{"formula": "Ru10MnMo5B4", "sg": "P4/m", "xc": "DFT (PBE)", "lattice constant a [Å]": 9.386, "lattice constant c [Å]": 2.900}
{"formula": "Hf2ZrCN2", "sg": "I4/mmm", "xc": "DFT (PBE)", "lattice constant a [Å]": 3.245, "lattice constant c [Å]": 13.86, "density [g/cm³]": 11.11, "mean distance to the nearest neighbour [Å]": 2.281, "shortest distance from C to its first shell of neighbours [Å]": 2.266, "longest distance from C to its first shell of neighbours [Å]": 2.294}
{"formula": "ZnMgO2", "sg": "R-3m", "case": "-1% uniaxial strain along [0001]", "xc": "DFT (PBEsol)", "lattice constant a [Å]": 3.014, "lattice constant c [Å]": 14.47, "density [g/cm³]": 5.322, "mean distance to the nearest neighbour [Å]": 2.108, "shortest distance from O to its first shell of neighbours [Å]": 2.098, "longest distance from O to its first shell of neighbours [Å]": 2.137}
{"formula": "NbTaY2O8", "sg": "C2", "case": "-1.5% biaxial strain in the (100) plane", "xc": "DFT (PBEsol)", "lattice constant a [Å]": 6.945, "lattice constant b [Å]": 10.74, "lattice constant c [Å]": 4.971, "density [g/cm³]": 6.775, "mean distance to the nearest neighbour [Å]": 1.957, "shortest distance from O to its first shell of neighbours [Å]": 1.847}